| Crystal | System | Theory | Remark | Quadrupole coupling C_Q of ¹⁷O [MHz] |
|---|---|---|---|---|
| a-InGaZnO4 (cooling rate 3 K/ps) | O atom (bonded to 1 In, 2 Ga and 1 Zn at 1.95 to 2.24 Å), defect-free, melt-quenched sample 3 | r²SCAN with semicore states | such values missed their lab check; a learned potential made the glass | -2.53 |
| amorphous oxide with a metal composition of In:Ga:Zn = 2:1:1 | O atom (bonded to 1 In, 1 Ga and 1 Zn; 2.79 Å from the defect) at an O vacancy holding one H (charge -1; as H on metal; the missing O was bonded to 2 In and 1 Ga; nearest metals Ga at 1.5 Å, In at 1.7 Å, In at 2.3 Å, Ga at 3.8 Å and In at 3.9 Å) | LAK on r²SCAN geometries | such values missed their lab check; a learned potential made the glass; metals trap two of the electrons, and in HSE06 such forms are almost never as stable as charge +1 | 4.45 |